First-principles data

HSE06 (relaxed in HSE06) run on interstitial O in amorphous Ga-Zn oxide (Ga:Zn = 5:1), mean over sites (remark: a learned potential made the glass; not checked against measurements; a lower hop is often missed) finished: lowest single-hop barrier (charge -2, the spare oxide ion moves on) = 1.05 eV
HISS run on interstitial H in amorphous In-W oxide (In:W = 5:1), mean over sites (remark: a learned potential made the glass; not checked against measurements; in r2SCAN it would probably ionise first at some sites) finished: lowest single-hop barrier (charge -1, from H on metal to a hydroxyl) = 1.17 eV, lowest single-hop barrier (charge -1, H moves among the metals) = 0.69 eV
r²SCAN run on interstitial O in amorphous In-Ga oxide (In:Ga = 3:1), mean over sites (remark: a learned potential made the glass; not checked against measurements; it may sooner change its charge at some sites; a lower hop is often missed) finished: lowest single-hop barrier (charge -2, the spare oxide ion moves on) = 0.84 eV
DD-PBE0 run on fluorine substituting for oxygen in amorphous InGaZnO₄, site-averaged value (remark: a learned potential made the glass; not checked against measurements; a lower hop is often missed; one hop doesn't show how mobile it is; the sites that gave a value needn't be typical) finished: lowest single-hop barrier (charge +1, F moves to another place) = 1.83 eV
r²SCAN run on O interstitial in 2:3:1 (In:Ga:Zn) amorphous In-Ga-Zn oxide, site-averaged value (remark: a learned potential made the glass; not checked against measurements; it may sooner change its charge at some sites; a lower hop is often missed) finished: lowest single-hop barrier (charge -2, the spare oxide ion moves on) = 0.85 eV
DD-PBE0 run on a-In-Mg-O (In:Mg = 5:1) containing an H_i defect, site-averaged value (remark: a learned potential made the glass; not checked against measurements; in r2SCAN it would probably ionise first at some sites) finished: lowest single-hop barrier (charge -1, H moves among the metals) = 0.69 eV
HSE06 (relaxed in HSE06) run on interstitial Cl in amorphous In-Ga oxide (In:Ga = 1:2), mean over sites (remark: a learned potential made the glass; not checked against measurements; a lower hop is often missed; one hop doesn't show how mobile it is) finished: lowest single-hop barrier (charge -1, Cl moves to another place) = 1.46 eV
HISS run on a-In-Al-O (In:Al = 2:1) containing an H_i defect, site-averaged value (remark: a learned potential made the glass; not checked against measurements) finished: lowest single-hop barrier (charge +1, the proton moves to another O) = 0.72 eV
HSE run on a-In-Ti-O (In:Ti = 5:1) containing an H_i defect, mean over 10 sites with 3 In around the hydroxyl's O (remark: a learned potential made the glass; not checked against measurements) finished: lowest single-hop barrier (charge +1, the proton moves to another O) = 0.80 eV
HISS run on a-Sn-Zn-O (Sn:Zn = 2:1) containing an H_i defect, site-averaged value (remark: a learned potential made the glass; not checked against measurements) finished: lowest single-hop barrier (charge +1, the proton moves to another O) = 0.66 eV
HSE run on an O vacancy in amorphous In-La oxide (In:La = 5:1), mean over 3 sites with 4 In around the O site (remark: a learned potential made the glass; not checked against measurements) finished: lowest single-hop barrier (charge +2, the vacancy moves) = 0.57 eV
DD-PBE0 run on Cl interstitial in 2:2:1 (In:Ga:Zn) amorphous In-Ga-Zn oxide, site-averaged value (remark: a learned potential made the glass; not checked against measurements; a lower hop is often missed; one hop doesn't show how mobile it is) finished: lowest single-hop barrier (charge -1, Cl moves to another place) = 1.42 eV